First-principles data

When Zr₂AuZn in P4/mmm, No. 123 is calculated with r²SCAN, the Zr-site V_zz is 0.67 ×10²¹ V/m², the EFG asymmetry parameter η at the Zr site is 0.00, the magnitude of the Zr quadrupole coupling constant is 2.84 MHz, the frequency of the uppermost Zr NQR line is 0.853 MHz, the Zn-site V_zz is -2.60 ×10²¹ V/m² and the EFG asymmetry parameter η at the Zn site is 0.00.

We ran r2SCAN+rVV10 on Na₃Pb₂PaSe₆ in C2/m, No. 12 and found that its effective mass of holes in the a direction is 0.42 m0, its hole mass along the b-axis is 0.56 m0 and its m_h* (⊥ ab plane) is 2.9 m0.